Calculated properties

Calculations on HCl on the silicon-terminated (021) surface of C49-phase TiSi2 (lattice parameters a < c < b) with rev-vdW-DF2 yield an adsorbate Cl–H bond length of 1.33 angstrom.
With rev-vdW-DF2, we obtain for HCl adsorbed on Ru(0001) with an Cl precoverage of 7.9 nm⁻² (periodic surface cell of 1.02 square nanometres) an adsorbate Cl–H bond length of 1.30 angstrom.